Formula, Space group, Case, Functional, Remark, Result
CsRbNa2S2, P4mm, "Pb substituting for Na, 1 in 8", mBEEF, -, net spin magnetic moment per cell 0.999 μ_B; largest local spin magnetic moment μ_spin 0.229 μ_B
monoclinic Ti2W2C3(110) surface, "C2/m, No. 12", 8.7 Å thin film, SCAN+rVV10, doubtful: it includes the strain energy of another functional's geometry, E_surf 3.36 J m⁻²
monoclinic LaNbO4, -, "Ge_Nb center, 1 out of 4", r2SCAN, -, average of the 4 shortest interatomic distances from the doping site 1.778 Å
monoclinic TiNbCN(001) surface, "C2/m, No. 12", 15.5 Å thin film, PBEsol, -, vacuum work function 3.20 eV
orthorhombic CsUCuSe3, "Cmcm, No. 63", "neutral Cu_U center, calculated in a cell of 36 atoms", r2SCAN, -, electronic density of states near the Fermi level (within about 0.4 eV) 0.286 states/eV per atom; spin polarization near EF 91.90 %; net spin magnetic moment per cell 7 μ_B; largest local spin magnetic moment μ_spin 1.927 μ_B
orthorhombic Sn2SSe2Te, "Imm2, No. 44", "Sb_Sn center (next to 1 S, 3 Se and 2 Te), 1 out of 12", r²SCAN+SOC, -, electronic density of states near the Fermi level (within about 0.4 eV) 0.175 states/eV per atom
cubic CuSbSe, "P2_13, No. 198", "As_Sb center, 1 out of 8", r2SCAN, -, cell length a 6.273 Å; average of the 4 shortest interatomic distances from the doping site 2.493 Å; volume change per atom -1.473 %
monoclinic Pt2Pd8Bi(100) surface, "C2/m, No. 12", 20.7 Å thin film, PBEsol, -, vacuum work function 5.22 eV
rhombohedral Mg4Ag3Sn, "R-3m, No. 166", "neutral Ag_Mg center (next to 7 Ag, 6 Mg and 1 Sn), calculated in a cell of 32 atoms", LDA, -, electronic density of states near the Fermi level (within about 0.4 eV) 0.273 states/eV per atom
tetragonal LaPd2GeSb(110) surface, "P4/nmm, No. 129", 4.5 Å thin film, HSE12, doubtful: it includes the strain energy of another functional's geometry, E_surf 1.05 J m⁻²
monoclinic ZrTi4Pt3Si8, "Pm, No. 6", "Co_Pt center (site 2 of 3), 1 out of 6", SG4, -, electronic density of states near the Fermi level (within about 0.4 eV) 0.599 states/eV per atom
triclinic In3Ga2AlAs6, "P1, No. 1", -, r2SCAN, -, cell length a 5.874 Å; b 7.227 Å; c-axis length 8.333 Å
Pb2Sn2S3Te, P-1, "neutral Sn vacancy, 32-atom cell, from the pure elements", PET-OMAD-S (machine-learned potential), -, formation energy 0.83 eV
FeCo4Ni8, C2/m, "(100) surface, 3.9 Å film", PBEsol, -, net spin moment 1.23 Bohr magnetons per atom
MnAu3, P63/mmc, "(0001) surface, 9.4 Å film", HSE06, not the ground state, vacuum work function 4.82 eV
tetragonal Nb2RhCo2, "P4/mbm, No. 127", "neutral V_Co center, 30-atom host supercell, chemical potentials taken from the elemental phases", HSE06, doubtful: it includes the strain energy of another functional's geometry, formation energy 0.55 eV